First-principles data

compound; space group; system; theory; remark; result
hexagonal Mn2Ge; #194; substitutional arsenic on the germanium site, 16.7% As doping; HSE03; -; "electronic density of states near the Fermi level (within about 0.4 eV) 0.622 states/eV per atom; spin polarization near the Fermi level -49.77 %; net magnetic moment of the simulation cell (spin only) 49.77 μB; maximum atom-resolved spin moment 4.242 μB"
cubic LiTl2FeF6; #225; neutral vacancy on the iron sublattice, 40-site supercell, all Δμ = 0 relative to the elemental phases; r²SCAN+rVV10; doubtful: the cell isn't fully relaxed; ΔEf 6.9 eV
monoclinic TiTa2C2; #15; substitutional nitrogen on the carbon site, substituted fraction x = 1/12; DFT-r2SCAN; -; "lattice parameter a 5.364 angstrom; b-axis length 9.299 angstrom; c-axis lattice parameter 5.375 angstrom; average nearest-neighbor distance at the 6-coordinate dopant site 2.166 angstrom; ΔV_atom/V_atom -0.562 %"
TiTaWMo; F-43m; -; DFT-PBEsol; -; electronic density of states near the Fermi level (within about 0.4 eV) 1.165 states/eV per atom